HISS predicts that a near-interface Hf_In defect in a-Al₂O₃/In₂O₃(001) (bixbyite) (3.7 Å into the bixbyite In2O3 from interface 1) (remark: one site in one model; shallow levels aren't counted) has a thermodynamically stable charge state for all Fermi levels in the gap of bixbyite In₂O₃ of 1 e.